crystal; method; W_sep [J m⁻²]; shortest nearest-neighbor distance across the interface [Å]; interfacial dipole [eV]
F-43m BAs(110) on R-3m CuAlO2(01-12); r²SCAN+rVV10; 0.49; 1.47; 0.73